DFT results

| Compound | Symmetry | Case | Theory | Remark | Fermi contact term for ⁶⁹Ga [MHz] | Ga-69 dipolar hyperfine constant A<sub>dip</sub> (A∥ = A<sub>iso</sub> + 2A_dip) [MHz] |
|---|---|---|---|---|---|---|
| GaN | - | Mn–Ca complex (Mn<sub>Ga</sub>–Ca<sub>Ga</sub>), charge -1, spin 2, about Cs symmetry, nucleus: Ga with 4 N at 1.90 to 1.96 Å, 3.29 Å from the atom with the most spin, mean of 2 alike | DFT-HSE06 | the isotropic part lacks core polarization | 11.0 | 0.71 |
| β-Ga2O3 | C2/m | Ca on Ga's site next to Si on Ga's site, charge +1, spin 1/2, on the Ga site with 4 O at a mean 1.84 Å and the Ga site with 6 O at a mean 2.00 Å, about C1 symmetry, nucleus: Ga with 4 O at 1.83 to 1.87 Å, 4.28 Å from the atom with the most spin | PBEsol on HSE06 geometries | the isotropic part lacks core polarization | -7.72 | 1.22 |